Computed values

Compound, Symmetry, System, Method, Average volume per atom [Å³ per atom]
BiLuAl2O6, I-42m, at 4 GPa, PET-OMat-S (machine-learned potential), 10.3